DFT results

formula  space group  system  theory  remark  surface energy γ [J m-2]  expt.
CuSn2  Pnma  (001) surface, 11.7 Å film  DFT-PBEsol  -  0.51  -
Ni2AgAl3  P4/mmm  (110) surface, 8.1 Å film  DFT-HSE06  doubtful: it includes the strain energy of another functional's geometry  1.45  -
tetragonal Ta2NbW5(100) surface  I4/mmm, tetragonal  4.5 Å slab  PET-MAD-S 1.6 (machine-learned potential)  -  3.15  -
tetragonal HfGaAl(100) surface  P4/nmm, tetragonal  9.6 Å slab  PET-MAD-S 1.6 (machine-learned potential)  -  1.76  -
Ag(311) surface  -  9.8 Å slab  DFT (LDA)  doubtful: it includes the strain energy of another functional's geometry  1.33  Ag (Fm-3m): mean surface energy = 1.14 J/m² (crystal-vapour)
rhombohedral MgHg3SeTe3(11-20) surface  R3m, rhombohedral  6.8 Å slab  WC  doubtful: it includes the strain energy of another functional's geometry  0.28  -
trigonal IrPd2Te6(10-10) surface  P-31m, trigonal  18.5 Å slab  DFT (LDA)  doubtful: it includes the strain energy of another functional's geometry  0.85  -
monoclinic La3GaO(010) surface  C2/m, monoclinic  8.7 Å slab  DFT-r2SCAN  -  0.83  -